Computed values

At the r²SCAN+rVV10 level, the band of the O-H stretch of hydrogen-bonded OH bonded to Mo (one mode per cell) at the reacting site after the step O-MoCl3(OH)* + H2O → O-MoCl2(OH)2* + HCl (earlier: MoCl5 binds at O-H and loses Cl as HCl, then H2O replaces the grafted group's Cl with OH, releasing HCl) on alpha-cristobalite SiO₂ (101) surface carrying 4.9 × 10¹⁴ single silanols/cm² (in-plane cell area of 1.6 nm²) (remark: the product may have lower forms) shows a mean length of the stretching bonds of 0.996 Å, a Cartesian force constant between the bond's two atoms (along the bond) of 34.3 eV/Å² and a hydrogen-bond length from H to O of 1.66 Å.